DFT results

formula	symmetry	case	method	result
MgRu2Se5	Cmc21, orthorhombic	-	r2SCAN+rVV10	computed band gap 0.77 eV
Ni4CoGeO8	F-43m, cubic	transition: Curie	HSE06 fit to orders, Monte Carlo	Curie temperature by the fit to orders in HSE06 515 K
Nb12Mn3Fe	Fm-3, cubic	-	r2SCAN	volume 17.1 Å³/atom
Sn2SiO6	Pnma, orthorhombic	-	r2SCAN+rVV10	volume 11.6 Å³/atom
OsN2	R-3	-	r2SCAN	magnetic moment 0.00 μB/atom
CaYNiF7	Pca21, orthorhombic	-	r2SCAN+U	largest atomic moment 1.75 μB; magnetisation 0.00 T; lead of parallel spins over the best other order -10 meV per magnetic atom
SrTi3O4	Ccc2, orthorhombic	-	r2SCAN+U	computed band gap 0.78 eV
FeB2 (iron diboride)	Pmmn, orthorhombic	double counting: fixed, bands: pbesol, kelvin: 600	PBEsol+DMFT at 600 K with a fixed double counting, paramagnetic	paramagnet's gap by DMFT 0.0 eV; mass enhancement by DMFT 1.29; electronic heat capacity coefficient γ by DMFT, per formula unit 2.7 mJ/(mol K²); paramagnet's largest lasting local moment along one axis by DMFT 0.15 μB; largest instantaneous local moment along one axis by DMFT 1.69 μB